When the Na2TlPO4 (100) surface (#121) (11.2 Å slab) is calculated with DFT (PBEsol), the surface energy is 0.49 J/m^2.
When the ScSnO2 (11-20) surface (#166) (6.4 Å slab) is calculated with DFT (PBEsol), the surface energy is 1.07 J/m^2.
When the SrInAlGe2 (11-20) surface (#156) (8.7 Å slab) is calculated with DFT-LDA (remark: doubtful: it includes the strain energy of another functional's geometry), the surface energy is 0.77 J/m^2.
We ran MACE-MPA-0 (machine-learned potential) on the HfVO4 (100) surface (#12) (18.1 Å slab) and found that its surface energy is 0.91 J/m^2.
We ran r2SCAN meta-GGA on the (10-10) surface of Ag5Se (P-62m) (4.4 Å film) and found that its surface energy is 0.97 J/m^2.
We ran r2SCAN+SOC on the Cd5S3SeTe (100) surface (#44) (4.3 Å slab) (remark: doubtful: it includes the strain energy of another functional's geometry) and found that its surface energy is 0.32 J/m^2.
We ran HSE06 hybrid DFT on the InAl3As2Sb2 (11-20) surface (#160) (4.3 Å slab) and found that its surface energy is 0.49 J/m^2.
We ran HSE06 hybrid DFT on the Ti6TaIn5 (010) surface (#65) (6.6 Å slab) (remark: doubtful: it includes the strain energy of another functional's geometry) and found that its surface energy is 1.44 J/m^2.
We ran SevenNet-l3i5 (machine-learned potential) on the AgAuAl2O4 (11-20) surface (#187) (4.3 Å slab) and found that its surface energy is 1.20 J/m^2.
We ran HSE06 hybrid DFT on the VCr7 (100) surface (#139) (10.0 Å slab) (remark: doubtful: it includes the strain energy of another functional's geometry) and found that its surface energy is 3.75 J/m^2.
When the (010) surface of Mn2Fe3Al3 (Immm) (7.9 Å film) is calculated with MACE-MPA-0 (machine-learned potential), the surface energy is 1.92 J/m^2.
When the Ti2Ni2Al (100) surface (#127) (10.1 Å slab) is calculated with HSE12s (remark: doubtful: it includes the strain energy of another functional's geometry), the surface energy is 2.50 J/m^2.
We ran r2SCAN meta-GGA on the La3Pt2NiIn3 (10-10) surface (#189) (13.1 Å slab) and found that its surface energy is 1.17 J/m^2.
When the (010) surface of CdSiPAs (Cc) (8.1 Å film) is calculated with PET-OMat-S (machine-learned potential), the surface energy is 0.57 J/m^2.
When the La3FeAl3Si2 (10-10) surface (#189) (12.2 Å slab) is calculated with r2SCAN+rVV10, the surface energy is 1.21 J/m^2.
We ran DFT (PBEsol) on the CeRu2P2 (100) surface (#139) (4.0 Å slab) and found that its surface energy is 1.73 J/m^2.